Calculated properties

rubidium calcium chloride(100) (space group I4/mcm), 11.0 Å thick film
functional: GGA-PBEsol
EA: 2.12 eV

NiAs-type magnesium telluride(11$\bar{2}$0) (space group P6$_{3}$/mmc), 10.5 Å thick film
functional: revTPSS
EA: 4.09 eV

HfTiS4 (space group C2/m), sheet, 4 layers
functional: r²SCAN+D3(BJ)
EA: 5.77 eV

In$_{5}$NP$_{2}$Sb$_{2}$(11$\bar{2}$0) (space group R3m), 4.2 Å thick film
functional: r²SCAN+SOC
EA: 3.66 eV

Cu2CdGeS4 (space group I-42m), (100) surface, 5.5 Å film
functional: r²SCAN
EA: 4.64 eV

calcium peroxide, (001) film, thickness ≈ 14 Å
functional: GGA-PBEsol
EA: 2.08 eV

ZrTl$_{4}$Se$_{4}$ (space group C2/m), sheet, 1 layer thick
functional: r²SCAN+rVV10
EA: 3.23 eV

ZnCsAs(11$\bar{2}$0) (space group P$\bar{6}$m2), 4.2 Å thick film
functional: r²SCAN
EA: 1.38 eV

boron monoselenide (space group R$\bar{3}$m), sheet, 1 layer thick
functional: LDA
EA: 3.00 eV

ZnHg$_{2}$STe$_{2}$(11$\bar{2}$0) (space group P3m1), 4.4 Å thick film
functional: r²SCAN
EA: 3.70 eV

thallium triiodide(010) (space group Pnma), 12.4 Å thick film
functional: GGA-PBEsol
EA: 4.45 eV

FrCdI3 (space group C2/m), (001) surface, 12.2 Å film
functional: HSE03
EA: 2.60 eV

Hg$_{4}$CdSe$_{2}$Te$_{3}$(100) (space group I$\bar{4}$m2), 4.5 Å thick film
functional: AM05
EA: 3.61 eV

AuCsTe(001) (space group Pmma), 14.5 Å thick film
functional: HSE03+SOC
EA: 2.04 eV

Ga$_{3}$In$_{2}$P$_{4}$As(010) (space group Cm), 4.0 Å thick film
functional: GGA-PBEsol
EA: 3.73 eV

IrSF, sheet
functional: GGA-PBEsol
remark: doubtful
EA: 3.88 eV